Computed values

HSE06 on r2SCAN+rVV10 geometries predicts that GdScO3 (hexagonal, 4H polytype) (stress-free) (remark: not checked against measurements; the 4H hexagonal cell's phonons weren't tested) has a ΔE vs. perovskite of 471.3 meV per formula unit. HSE06 on r2SCAN+rVV10 geometries predicts that 4H hexagonal CdHfO3 (stress-free) (remark: not checked against measurements; the 4H hexagonal cell's phonons weren't tested) has a ΔE vs. perovskite of 288.6 meV per formula unit. DFT-PBEsol gives BiScO3 (hexagonal, 4H polytype) (stress-free) (remark: not checked against measurements; the 4H hexagonal cell's phonons weren't tested) a ΔE vs. perovskite of 342.0 meV per formula unit. DFT-PBEsol predicts that 4H hexagonal NaNbO3 (stress-free) (remark: not checked against measurements; functionals give different forms of the 4H hexagonal cell; the 4H hexagonal cell's phonons weren't tested) has a ΔE vs. perovskite of 492.6 meV per formula unit.